PBEsol predicts that Ta substituting for Si at the Σ5 (310)[001] symmetric tilt grain boundary of fluorite CoSi2 (1.12 solute atoms per nm²) (remark: not checked against measurements; a lower structure may exist) has a ΔE_seg, most stable site, referenced to the like site in bulk CoSi2 (negative for binding) of -1.14 eV.